Computed values

With optPBE-vdW, we obtain for Cu8Pt3 [C2/m] (remark: doubtful: it includes the strain energy of another functional's geometry) an enthalpy of formation of -0.1 eV/atom.
Calculations on HfPtSi2 [Pmn2_1] with r2SCAN+rVV10 (remark: doubtful: it includes the strain energy of another functional's geometry) yield an enthalpy of formation of -0.6 eV/atom.
With DFT-r2SCAN, we obtain for Sr2Cu2In2Se5S [Cm] an enthalpy of formation of -1.1 eV/atom.
Calculations on HfNbCoSi2 [C2/m] with DFT-PBEsol yield an enthalpy of formation of -0.8 eV/atom.